DFT results

| compound | symmetry | system | theory | remark | result |
|---|---|---|---|---|---|
| beta-gallia | C2/m, #12 | Cr at the Ga position, 1×10²⁰ cm⁻³ neutral defects on octahedrally coordinated Ga sites, 3 unpaired spins each | HSE06 (partly with r2SCAN force constants) + T-matrix and Boltzmann transport | the same calculation in r2SCAN missed its lab check; leaves out scattering by the defect's spin or reorientation; the longest shear waves are probably too slow | defect contribution to the mean phonon scattering rate at 1 THz 0.045 ns⁻¹ |
| carbon (C) | Fd3̄m, #227 | Fe substitutional, with 1 × 10²⁰ cm⁻³ of charge-neutral defects | PBEsol (partly with r2SCAN force constants) + T-matrix and Boltzmann transport | the same calculation in r2SCAN missed its lab check; from a small supercell, whose images affect the defect strongly | defect contribution to the mean phonon scattering rate at 4 THz 1.1 ns⁻¹; defect contribution to the mean phonon scattering rate at 6 THz 14 ns⁻¹; defect contribution to the mean phonon scattering rate at 8 THz 490 ns⁻¹; defect contribution to the mean phonon scattering rate at 12 THz 73 ns⁻¹; defect contribution to the mean phonon scattering rate at 16 THz 110 ns⁻¹; defect contribution to the mean phonon scattering rate at 24 THz 98 ns⁻¹ |
| zincblende boron nitride | - | Ni interstitial, with 1 × 10²⁰ cm⁻³ of charge-neutral defects | HSE06 (partly with r2SCAN force constants) + T-matrix and Boltzmann transport | the same calculation in r2SCAN missed its lab check | defect contribution to the mean phonon scattering rate at 3 THz 120 ns⁻¹; defect contribution to the mean phonon scattering rate at 4 THz 140 ns⁻¹; defect contribution to the mean phonon scattering rate at 6 THz 220 ns⁻¹; defect contribution to the mean phonon scattering rate at 8 THz 70 ns⁻¹; defect contribution to the mean phonon scattering rate at 12 THz 170 ns⁻¹; defect contribution to the mean phonon scattering rate at 16 THz 190 ns⁻¹ |
| 4H-carborundum | - | Li at the C position, 4H polytype, Li displaced from the quasi-cubic C site into a vacancy-interstitial-like configuration, q = +3, defect density 1e20 cm^-3, without phonon-carrier scattering | r2SCAN + T-matrix and Boltzmann transport | this method missed its lab check on dopants that give free carriers; the defect's scattering is probably a little low | defect contribution to the mean phonon scattering rate at 2 THz 0.59 ns⁻¹; defect contribution to the mean phonon scattering rate at 3 THz 20 ns⁻¹; defect contribution to the mean phonon scattering rate at 4 THz 36 ns⁻¹; defect contribution to the mean phonon scattering rate at 6 THz 230 ns⁻¹; defect contribution to the mean phonon scattering rate at 8 THz 120 ns⁻¹; defect contribution to the mean phonon scattering rate at 12 THz 140 ns⁻¹ |